DFT results

1. the transition state of the gas-phase protolysis Ti(CH3O)2Cl2 + CH3OH → Ti(CH3O)3Cl + HCl, singlet path: ωB97X-D3(BJ) r(Ti–Cl) for the bond being broken 3.12 Å, Mayer bond order of the breaking Ti–Cl bond 0.26, r(H–O) for the bond being broken 1.22 Å, Mayer bond order of the breaking H–O bond 0.40, incipient Ti–O bond distance 1.92 Å, Mayer bond order (MBO) of the Ti–O bond being formed 0.65